DFT (r2SCAN) predicts that the Ba-Ir-Cu-Al compound Ba2IrCuAl4 (space group Amm2, no. 38) has a DOS within ~0.2 eV of E_F of 0.498 states/eV per atom.
DFT-PBEsol gives the Ba-Ir-Au compound Ba2IrAu (space group R3m, no. 160) ((0001)-plane biaxial strain: +1.2%) (remark: doubtful: the average over energy may be far from the value at the Fermi level itself, and can even change the other way) a DOS within ~0.2 eV of E_F of 0.666 states/eV per atom.
DFT (LDA) predicts that Pt2Mo-type VNi2 (space group Immm) (+2.4% biaxial strain in the (001) plane) has a DOS within ~0.2 eV of E_F of 0.934 states/eV per atom and an average v_F of 3.298 10⁵ m/s.
DFT (r2SCAN) gives TaPt2Se4STe (space group Cm) a DOS within ~0.2 eV of E_F of 0.413 states/eV per atom.
rev-vdW-DF2 gives Ge3TeS3Se2 (space group P3m1) a DOS within ~0.2 eV of E_F of 0.316 states/eV per atom.
HLE17 gives the strontium palladium silicide SrPd2Si2 (space group P4/nmm, no. 129) ([001], [110] shear strain component = +2.25%) a DOS within ~0.2 eV of E_F of 0.453 states/eV per atom.
rVV10 gives the copper bismuth antimonide CuBiSb (space group I4mm, no. 107) (remark: doubtful) a DOS within ~0.2 eV of E_F of 0.493 states/eV per atom and an average v_F of 8.923 10⁵ m/s.
DFT (r2SCAN) gives the V-Mn compound VMn2 (space group Fd-3m, no. 227) a DOS within ~0.2 eV of E_F of 1.571 states/eV per atom, a G_Hill of 88.05 GPa, a polycrystalline Young's modulus (Hill) of 237.6 GPa, a C11 of 330.8 GPa, a C12 of 228.9 GPa and a C44 of 127.0 GPa.